r²SCAN+rVV10 predicts that Au(AsF6)F2 [P-1, No. 2] has a magnetization M of 0.00 μ_B/atom. r²SCAN+rVV10 gives ZrVF6 [R-3, No. 148] a magnetization M of 0.00 μ_B/atom. r2SCAN gives OsAsTe [P2_12_12, No. 18] a magnetization M of 0.00 μ_B/atom. r2SCAN gives PdPtF6 [R-3, No. 148] a magnetization M of 0.25 μ_B/atom. In the lab, it shows a saturation moment per atom of 0.212 μB (LiSbF6 type, 4.2 K, magnetization vs 1/H). r²SCAN+U predicts that FeReO4 [I4_1md, No. 109] has a magnetization M of 0.50 μ_B/atom. r2SCAN gives K2NaBF6 [Fm-3m, No. 225] a magnetization M of 0.00 μ_B/atom. HSE06 gives monoclinic barium bismuth oxide [C2/m, No. 12] a magnetization M of 0.00 μ_B/atom. r2SCAN gives β-cobalt(II) pyroarsenate a magnetization M of 0.00 μ_B/atom.